r2SCAN+rVV10 gives in-layer W_int in 2H-WSe₂ (free-standing monolayer, εxx = εyy = +4%) (remark: the same atoms are lower as another defect; such values missed their lab check) a transition level ε(-1/0) measured from the VBM of 1.29 eV, a transition level ε(-1/0) measured down from the CBM of -0.17 eV and a defect level ε(0/-1) with respect to the vacuum level of -4.12 eV. LC-ωPBE-D3(BJ)/SMD//B3LYP-D4 predicts that the aqueous cleavage of the Ge-O bond of Ge(OH)3-OSiH3 (a cluster model of SiGe's oxide) by acid hydrolysis with H3O⁺ (3 further explicit waters, etchant at 1 mol/L, associative path) (remark: this method missed its lab check; the change with temperature is unreliable; probably too high, as the hydronium must stay beside the bond) has a log10 of the per-bond transition state theory rate in s⁻¹ at 80 °C in 1 M etchant of 1.5 and a log10 of the per-bond transition state theory rate in s⁻¹ at 160 °C in 1 M etchant of 1.7. ωB97M-V without VV10//ωB97X-D3(BJ) gives gaseous SeCl(NMe2) (name: chloro(dimethylamido)selenium) a magnitude of the dipole moment of 2.54 D. r2SCAN+rVV10 gives a ferroelectric o-phase (Pca21) Hf₀.₅Zr₀.₅O₂ (111) layer between two grounded Ru (0001) contacts (6 cation planes thick, ordered alloy, hcp Ru strained to fit the film, abrupt single-domain model, polarization counted from cubic fluorite, with Ta in place of all the outermost cations and 1/2 O added for each outermost cation at its top interface, polarized away from the top interface, planes counted from the interface that the polarization points away from) (remark: not checked against measurements) an out-of-plane component of the cation–anion relative polar displacement for cation layer 1 of -0.03 Å, an out-of-plane component of the cation–anion relative polar displacement for cation layer 2 of 0.20 Å, an out-of-plane component of the cation–anion relative polar displacement for cation layer 3 of 0.20 Å, an out-of-plane component of the cation–anion relative polar displacement for cation layer 4 of 0.20 Å, an out-of-plane component of the cation–anion relative polar displacement for cation layer 5 of 0.20 Å and an out-of-plane component of the cation–anion relative polar displacement for cation layer 6 of 0.25 Å. LAK on r2SCAN geometries gives an O atom (bonded to 2 In and 1 Ga; 3.68 Å from the defect) at interstitial H (charge +1; as a hydroxyl; nearest metals Ga at 2.4 Å, In at 2.7 Å, Ga at 2.8 Å, In at 2.9 Å and In at 3.1 Å) in In-Ga-O in the amorphous phase (In:Ga at. ratio 1:1) (remark: such values missed their lab check; a learned potential made the glass; includes a lasting rearrangement of the glass) a nuclear quadrupole coupling constant C_Q of ¹⁷O of 5.59 MHz. rev-vdW-DF2//r2SCAN+rVV10 gives (benzene)(1,3-cyclohexadiene)ruthenium adsorbed on Ru(0001) (clean surface) (1.01 nm² cell) (remark: this method missed its lab check on desorption; crowded by its periodic images; the adsorbed molecule has a nearly broken bond) a molecular E_ads, negative for exothermic adsorption of -3.43 eV. HSE06 predicts that the point defect Osᵢ in Si (in its lowest form at each charge) has a P_min (q = +1, EF at VBM), lowest principal value of the elastic dipole tensor Pij (P > 0 for expansion) of 0.2 eV, an intermediate principal value of the force dipole tensor (elastic dipole, positive for dilation of the crystal) in the +1 charge state, EF at the valence band top of 0.2 eV and a maximum principal elastic dipole, charge +1, EF − E_VBM = 0 (positive for expansion) of 3.0 eV. DD-RSH-CAM gives the point defect Cᵢ in 3R-InSe (remark: a lower state may be missing; a charge may not be stable; this method missed its lab check) a transition level ε(0/+1) measured from the VBM of 0.11 eV and a transition level ε(0/+1) measured down from the CBM of 1.33 eV. r2SCAN+rVV10 gives layered hexagonal (held flat) Al0.75Sc0.25N with La on 4.17% of the cation sites (stress-free, one quasi-random Al34Sc12La2N48 cell) an ECN(Al) of 4.4, a mean bond length around Al of 1.967 Å, an ECN(Sc) of 4.8, a mean bond length around Sc of 2.115 Å, an ECN(La) of 4.9 and a mean bond length around La of 2.319 Å. HSE06 ΔSCF on r2SCAN+rVV10 geometries predicts that a surface Si atom (bonded to 4 N; 3.6 Å below the adsorbate-free surface's top heavy atom) beside reacted CF3COOH (split into C2F3O2 (on Si) and H (on N)) on a-Si₃N₄ surface at coverages of 4.3 nm⁻² for NH₂ and 4.3 nm⁻² for NH (coverage 0.86 per nm²) (remark: its lab check passed, but had no case like this; one small patch, and a learned potential made the glass; the surface is metastable, as it has a lower form; other products may be lower) has a binding energy Eb of the silicon 2p3/2 level with respect to the vacuum level of the surface without adsorbates (calibrated to one measured line) of 105.58 eV and a ΔEB(Si 2p3/2) relative to the substrate line of 0.31 eV. ωB97M-V//ωB97X-D3(BJ) gives the gas-phase dissociation AsH(OMe) → AsH + OCH3 (remark: not checked against measurements) a 0 K bond dissociation energy of 2.76 eV. optB88-vdW//rev-vdW-DF2 gives the reaction Pt(CH3)3(Cp)* + H* → Pt(CH3)3* + CpH* on Si-terminated PtSi(011) (axes b < a < c) (remark: this method puts whole depositions too far uphill) a ΔE_rxn (species adsorbed separately) of -2.24 eV. r2SCAN+rVV10 predicts that a hexagonal wurtzite ZnO(0001) slab between the Si-terminated (111) surfaces of two CoSi₂ electrodes shorted together (8 cation planes thick, fluorite-type CoSi2 strained to fit the film, abrupt single-domain model) (remark: not checked against measurements; an electrode reconstructed; carriers spilled into the film in r2SCAN+rVV10, so barriers and fields reflect a pinned band edge, not the interface) has a normalized out-of-plane polarization P/P_bulk in the middle of the film of 103 %. transition-state theory on rev-vdW-DF2//r2SCAN+rVV10 gives the reaction HfCp2Me2 → Hf(C5H5)2Me* + Me* (HfCp2Me2 = bis(cyclopentadienyl)dimethylhafnium) at a full inhibitor layer of butanal (bound by butanal → C4H7O* + ½ H2; 4.0 per nm²) on W(110) (clean surface) (1.48 nm² cell, gas at 10 Pa) (remark: not checked against measurements; from a constrained structure, not a true saddle; other bonds change too; the inhibitors move aside, over an unknown barrier; the top may be a constrained point on the way into the layer; with estimated vibrations) an Arrhenius activation energy referenced to the adsorbed state at 250 °C of 0.33 eV, a log10 of the rate constant from the adsorbed state in s⁻¹ at 250 °C of 8.8 and a log10 of the reaction probability at 250 °C of -5.9. r2SCAN+rVV10 predicts that MoOF4 adsorbed on bare C54-TiSi2(001) (1.57 nm² cell) (remark: a lower, reacted state exists; the slab has a lower form) has a d(F_ads–Ti_surf), shortest of 2.09 Å, a maximum relative elongation of the molecule's Mo–F bonds on adsorption of 9 % and a net charge of the adsorbed molecule by Bader charge analysis of -0.95 e. rev-vdW-DF2 predicts that hexafluoroacetylacetone (enol) adsorbed on bare Ni(111) (coverage 1.20 per nm², intact) has a shortest C-Ni bond length between adsorbate and surface of 1.96 Å. PW6B95-D3(BJ)//ωB97X-D3(BJ) predicts that the product complex of the gas-phase silylation Ir(EtCp)(chd) + SiH4 → Ir(SiH3)(chd) + EtCpH (singlet; EtCpH: 1-ethylcyclopentadiene, chd: 1,3-cyclohexadiene) (remark: not checked against measurements) has a relative enthalpy at 298 K (vs. separated reactants) of -17.8 kJ/mol. LDA predicts that Zr-substituted perovskite SrTiO₃ (1 Zr on Ti sites per 4 formula units) ((001) film clamped to the lattice of LaNiO3, space group P4) (remark: not checked against measurements; for one orientation of the dopants) has a strain energy relative to the unstrained cell of 125.3 meV per formula unit, an avg. in-plane stress (tensile +, compressive −) of -11.0 GPa and a biaxial misfit strain (+ tensile, − compressive) of -3.82 %. r2SCAN+rVV10 predicts that Al₀.₇₅Sc₀.₂₅N (wurtzite), Y content 4.17% of cation sites (stress-free, one quasi-random Al34Sc12Y2N48 cell) has a mean Al charge state from Bader partitioning, positive for electron loss of 2.49 e, a mean Sc charge state from Bader partitioning, positive for electron loss of 1.89 e, a mean Y charge state from Bader partitioning, positive for electron loss of 1.97 e and a mean N charge state from Bader partitioning, positive for electron loss of -2.32 e. r2SCAN ΔSCF predicts that the As_N-Gaᵢ associate in GaN (charge +1, atom: N with 4 Ga at 1.97 Å, 2.8 Å from the defect) (remark: such values missed their lab check) has a N 1s binding energy shift with respect to the pristine bulk of 0.45 eV, an initial-state contribution to the N 1s core-level shift relative to the perfect crystal of 0.57 eV and a final-state contribution to the N 1s core-level shift relative to the perfect crystal of -0.12 eV. BEEF-vdW on rev-vdW-DF2 geometries gives an ordered monolayer of the thiol C12H10S (R-SH → RS* + ½ H2, R = biphenyl-4-yl) on adsorbate-free Mo(110) surface (3.58 molecules per nm², 1 per cell) (remark: not checked against measurements) a per-molecule reaction energy ΔEr (from the uncoated surface and gaseous reactant, ΔEr < 0 favorable) of -2.62 eV and a bare-surface work function Φ0 of 4.79 eV. r2SCAN gives wurtzite AlN with 12.5% Mg and 12.5% Ti on the cation sublattice (stress-free, one quasi-random Al36Mg6Ti6N48 cell) (remark: the same calculation in r2SCAN+rVV10 missed its lab check) a k_t² of 11.3 %. r2SCAN gives O_i in an a-Al₂O₃ stack with TiN(001) electrodes on both sides (2.5 Å inside the electrode from interface 1, 8.6×10¹³ per cm²) (remark: one site in one model; the defect moves or rebonds away from this site; includes a wider rearrangement of the stack; only its sign was checked against measurements) an electron Schottky barrier shift (positive if the effective work function rises) of -0.09 eV. rev-vdW-DF2 gives solid Zr(C14H14)Cl2 (C14H14 has SMILES c1c[cH-]c(C2CCC2c2ccc[cH-]2)c1) (molecular crystal, space group P21/c, 4 formula units per primitive cell) a density of 1.789 g/cc and a length of the unique-axis lattice vector of 12.028 Å. rev-vdW-DF2 gives an ordered monolayer of the phosphonic acid C8H19O3P (R-PO(OH)2 → RPO3H* + ½ H2, R = octyl) on bare Ir(111) (remark: not checked against measurements; a thicker slab probably binds a little more strongly; a small difference, which magnifies errors) an incremental reaction energy per added molecule (3.93 → 4.49 nm⁻², negative if exothermic) of -1.4 eV and an incremental reaction energy per added molecule (4.49 → 5.24 nm⁻², negative if exothermic) of -1.6 eV. PBEsol predicts that TiO₂:Sb,N (rutile, 1 Sb_Ti + 1 N_O in 8 f.u.) (lowest arrangement found, stress-free, space group Imm2, the ideal rutile cell's axes a ≤ b) (remark: not checked against measurements; functionals disagree on how polar it is; undoped rutile TiO2 comes out much too soft; includes local shifts around the defects) has a mean polar displacement Δ_Ti along a of 0.014 Å, an average b-axis polar displacement of titanium atoms of 0.014 Å and a mean polar off-centring of titanium along the c axis of 0.000 Å. PBEsol predicts that Ru at the Σ13 (431)[-111] symmetric tilt grain boundary in fcc Cu (one solute atom per 0.98 nm²) (remark: only its sign in r2SCAN was checked against measurements) has an effect of solute on work of separation, per solute atom, Rice-Wang (positive = cohesion-enhancing, negative = embrittling), ground-state solute site on either fracture surface of 0.14 eV. PBEsol gives an extra N atom at an interstitial site in an m-HfO₂(010) stack between TiN(001) electrodes, O-enriched by 3.7 per nm² (1.7 Å from the electrode's outer plane at interface 1, 9.4×10¹³ per cm²) (remark: one site in one model; not checked against measurements) a ΔEf at the gate-electrode Fermi level, N₂ molecules as reference of 1.53 eV. r2SCAN + T-matrix and Boltzmann transport gives the point defect Li_Zn in ZnInGaO₄ (R3m, no. 160) (ordered model, charge -1, no free-carrier scattering, averaged over directions) (remark: this method missed its lab check on dopants that give free carriers; the defect's scattering is probably a little low; the real, disordered material conducts heat much less well) a critical defect concentration for a 10% drop in κL at room temperature of 1e+20 cm^-3. RPBE on r2SCAN+rVV10 geometries predicts that a short-circuited Ta(110)/wurtzite AlN(0001)/Ta(110) capacitor (8 cation planes thick, bcc Ta strained to fit the film, abrupt single-domain model) (remark: the same calculation in r2SCAN+rVV10 missed its lab check; includes any change in the interface's bonding) has a change in electron Schottky barrier height on polarization reversal (P away from minus toward the electrode) of -0.58 eV. LAK on r2SCAN geometries gives Fd-3m Ge_(1−x)B_x with x = 1.56% (6.8×10²⁰ substitutional B atoms per cm³) (periodic array of neutral dopants, at the undoped r2SCAN lattice, no spin-orbit coupling, conduction band edge taken at L) (remark: not checked against measurements) a cell volume times rms matrix element of the dopant potential between valence states separated by 0.55 Å⁻¹ and lying 0.38 eV from the band edge of 42 eV Å³. ωB97M-V//ωB97X-D3(BJ) gives the gas-phase dissociation ZrF2(NMe2)2 → ZrF2(NMe2) + NMe2 (remark: not checked against measurements) a 0 K bond dissociation energy of 3.74 eV.